Computed values

According to HSE06, Bi2TaNbO8 [C2] has a computed bandgap energy of 3.85 eV.
At the LDA (VWN) level, intermetallic Lu₂ZnIn [#123] shows a computed bandgap energy of 0.00 eV.
According to HSE06, the ytterbium ruthenium phosphide YbRu₂P₂ [#139] has a computed bandgap energy of 0.00 eV.
At the HSE06 level, Fe5Ga [Cmmm] (+1.6% biaxial strain in the (001) plane, other dimensions held) shows a computed bandgap energy of 0.00 eV.
According to r²SCAN, CsAuF6 [R-3m] (+0.5% biaxial strain in the (0001) plane) has a computed bandgap energy of 2.92 eV.
According to PBEsol, intermetallic Mg₄Sc₄ZnCu [#65] (remark: doubtful: it relaxed to a cell whose proportions differ from the given one's by over 8%) has a computed bandgap energy of 0.00 eV.
At the HSE06 level, chalcopyrite ZnSiN₂ shows a computed bandgap energy of 4.59 eV.
According to r²SCAN, CdGePSb [#24] has a computed bandgap energy of 0.20 eV.
According to HSE06, Sr2AlVO6 [Fm-3m] has a computed bandgap energy of 2.64 eV.
According to r²SCAN-L, CdCN₂ [#119] has a computed bandgap energy of 2.10 eV.
According to r²SCAN, intermetallic PtTiCu₂ [#65] has a computed bandgap energy of 0.00 eV.
At the LC-ωPBE level, Mo₂SSe₂Te [#160] ((0001) in-plane biaxial strain of +1.2%) shows a computed bandgap energy of 3.87 eV.